DFT results

Compound & Case & Method & Remark & Bader charge of Cl (ground state) [e] & Bader charge of Cl (with the core hole, counting its charge) [e] & Adsorbate's gain of Bader electrons with the core hole (which overstates the charge transfer) \\
\hline
clean Cu(100) & Cl atom (in Cl2HSi; bonded to Si) of reacted SiHCl3 (split into Cl2HSi (on Cu) and Cl (on Cu)), adsorption density 0.99 nm⁻² & r2SCAN on r2SCAN+rVV10 geometries & other products may be lower & -0.73 & -0.06 & 0.66 \\